First-principles data

(2×1) Si0.5Ge0.5(100) with one hydrogen atom chemisorbed on each atom of the surface dimers, etch step (*Ge)2(*SiH)GeH + NF2(g) → (*Ge)2(*SiH)Ge• + NHF2(g) (NF2• taking H), 1.22 nm² cell; HSE06-D3(BJ)//r2SCAN+rVV10 with a ωB97M-V cluster correction (remark: not checked against measurements; one random arrangement of the alloy); adsorption energy ΔE_ads of the unreacted species (more negative = more strongly bound) -0.11 eV; relative energy of the separated products (separated reactants = 0) -0.22 eV; E(adsorbed products) − E(separated reactants) -0.40 eV; E_des of the gaseous product 0.18 eV